Simulation summary

Within PBE, As2 Ba1 Mn1 Nb1 in I-4m2, no. 119 is found to have a magnetic moment of 0.43 μ_B/atom.
Within PBEsol, the (110) surface of Heusler Co2MnGa in Fm-3m (6.0 Å film) is found to have a magnetic moment of 1.12 μ_B/atom.
Within r2SCAN, the (101) surface of L10 NiFe in P4/mmm (4.1 Å film) is found to have a magnetic moment of 1.91 μ_B/atom.
the (111) L12 Ni3Fe surface in Pm-3m, no. 221 (8.2 Å thick film) was studied in WC, where its magnetic moment equals 1.21 μ_B/atom.
the (101) As2 Fe2 K1 surface in I4/mmm, no. 139 (3.6 Å thick film) was studied in PBE, where its magnetic moment equals 0.86 μ_B/atom.
Within PBE, the (111) surface of FeSi2 in Fm-3m (12.4 Å film) (remark: doubtful) is found to have a magnetic moment of 0.00 μ_B/atom.
L12 Fe3Ga in Pm-3m, no. 221 was studied in PBE, where its magnetic moment equals 1.76 μ_B/atom.
Within HSE03, Nb1 O8 Ta2 Ti1 in Imm2, no. 44 (remark: doubtful) is found to have a magnetic moment of 0.12 μ_B/atom.
Within r2SCAN+rVV10, a 2D form of S6 Sn2 V1 in C2/m, no. 12 (1 monolayer) is found to have a magnetic moment of 0.11 μ_B/atom.
L12 PtNi3 in Pm-3m, no. 221 was studied in r2SCAN, where its magnetic moment equals 0.73 μ_B/atom. When it is measured, the saturation moment per atom is 0.415 μB (Cu3Au type, 0 K, ordered state).
Within PBEsol, L12 Fe3Ni is found to have a magnetic moment of 1.55 μ_B/atom.
the (010) Ge1 Mo2 Si5 V1 surface in Cm, no. 8 (6.8 Å thick film) was studied in r2SCAN, where its magnetic moment equals 0.21 μ_B/atom.